Calculated properties

r²SCAN+rVV10 predicts that La2SiO5(010) (P21/c) covered by CaF2(111) (Fm-3m) has a W_sep of 0.673 J m⁻², a closest atomic contact across the interface of 2.19 Å and an interface dipole of -0.0400 eV.
HSE06 + SOC gives the AlGaAs (Al fraction 0.75)/In0.125Al0.125Ga0.75As heterojunction grown on GaAs(001) a CBO (In0.125Al0.125Ga0.75As relative to Al0.75Ga0.25As) of -0.268 eV, a VBO (Al0.75Ga0.25As relative to In0.125Al0.125Ga0.75As) of -0.413 eV, a computed band gap E_g of Al0.75Ga0.25As of 1.96 eV and a computed band gap E_g of In0.125Al0.125Ga0.75As of 1.28 eV.